Task: estimate the LAK on r2SCAN geometries result for a Zn atom (bonded to 4 O; 3.38 Å from the defect) at an O vacancy holding one H (charge -1; as H on metal; the missing O was bonded to 2 In and 2 Ga; nearest metals In at 1.6 Å, In at 2.1 Å, Ga at 2.2 Å, Ga at 2.3 Å and Zn at 3.4 Å) in amorphous In-Ga-Zn oxide (In:Ga:Zn = 2:3:1) (remark: such values missed their lab check; a learned potential made the glass; metals trap two of the electrons, and in HSE06 such forms are almost never as stable as charge +1).
Answer: quadrupole coupling C_Q of ⁶⁷Zn 25.3 MHz

Task: estimate the LAK on r2SCAN geometries result for a Zn atom (bonded to 3 O at 1.92 to 1.93 Å) in amorphous oxide of Ga and Zn in the atomic ratio 1:5 (no defects, quench #5) (remark: such values missed their lab check; a learned potential made the glass).
Answer: quadrupole coupling C_Q of ⁶⁷Zn 46.6 MHz

Q: What does DFT-r2SCAN give for a Zn atom (bonded to 4 O; 3.89 Å from the defect) at an O vacancy (charge +2; the missing O was bonded to 4 Zn; nearest metals Zn at 2.5 Å, Zn at 2.6 Å, Zn at 2.6 Å, Zn at 2.9 Å and Zn at 3.0 Å) in amorphous indium gallium zinc oxide with an atomic ratio of In:Ga:Zn = 5:1:6 (remark: such values missed their lab check; a learned potential made the glass)?
A: The quadrupole coupling C_Q of ⁶⁷Zn is 24.6 MHz and the field-gradient asymmetry η is 0.83.

Task: estimate the HSE06 on r2SCAN geometries result for a Zn atom (with a share of the trapped electrons; neighbours O at 1.89 and 1.95 Å; nearest metal Zn at 2.56 Å; 1.77 Å from the defect) at an O vacancy with one H 3.7 Å away (charge -1; as H on metal; the missing O was bonded to 1 In and 2 Zn; the metals nearest to the vacant site are In at 1.7 Å, Zn at 1.8 Å, Zn at 1.9 Å, Zn at 2.5 Å and Zn at 3.2 Å) in low-density amorphous structure of InGaZnO4 at 5.24 grams per cubic centimetre (remark: such values missed their lab check; a learned potential made the glass; metals trap two of the electrons, and in HSE06 such forms are almost never as stable as charge +1).
Answer: quadrupole coupling C_Q of ⁶⁷Zn 47.5 MHz and field-gradient asymmetry η 0.36

Q: What does LAK on r2SCAN geometries give for a Zn atom (bonded to 4 O; 2.49 Å from the defect) at interstitial H (charge -1; as a hydroxyl; nearest metals Zn at 2.4 Å, Zn at 2.4 Å, Zn at 2.5 Å, Zn at 2.6 Å and Ga at 2.7 Å) in amorphous oxide of Ga and Zn in the atomic ratio 1:1 (remark: such values missed their lab check; a learned potential made the glass; metals trap two of the electrons; includes a lasting rearrangement of the glass)?
A: The quadrupole coupling C_Q of ⁶⁷Zn is 19.9 MHz.

Task: estimate the LAK on r2SCAN geometries result for a Zn atom (neighbours O at 1.94, 1.96, 1.99 and 2.07 Å; nearest metal Zn at 2.76 Å; 2.83 Å from the defect) at interstitial H (charge +1; as a hydroxyl; nearest metals In at 2.5 Å, Zn at 2.5 Å, Zn at 2.6 Å, Zn at 2.8 Å and Zn at 2.8 Å) in amorphous oxide of In and Zn in the atomic ratio 1:5 (remark: such values missed their lab check; a learned potential made the glass; includes a lasting rearrangement of the glass).
Answer: quadrupole coupling C_Q of ⁶⁷Zn 17.4 MHz and field-gradient asymmetry η 0.37

Q: What does LAK on r2SCAN geometries give for a Zn atom (bonded to 5 O at 1.98 to 2.25 Å) in amorphous oxide of Ga and Zn in the atomic ratio 1:2 (no defects, quench #6) (remark: such values missed their lab check; a learned potential made the glass)?
A: The quadrupole coupling C_Q of ⁶⁷Zn is 11.4 MHz.

Task: estimate the LAK on r2SCAN geometries result for a Zn atom (with a share of the trapped electrons; neighbours O at 1.92, 1.95 and 2.33 Å; nearest metal In at 2.51 Å; 2.68 Å from the defect) at interstitial H (charge -1; as a hydroxyl; nearest metals Zn at 2.5 Å, Zn at 2.6 Å, Zn at 2.7 Å, Zn at 2.7 Å and In at 2.9 Å) in amorphous oxide of In and Zn in the atomic ratio 1:3 (remark: such values missed their lab check; a learned potential made the glass; it may ionize in a larger cell; metals trap two of the electrons, and in HSE06 such forms are almost never as stable as charge +1; includes a lasting rearrangement of the glass).
Answer: quadrupole coupling C_Q of ⁶⁷Zn 31.5 MHz and field-gradient asymmetry η 0.43